Q: What does OFR2 give for SrSiP (P4/nmm) (remark: doubtful: it includes the strain energy of another functional's geometry)?
A: The E_form is -0.61 eV atom⁻¹.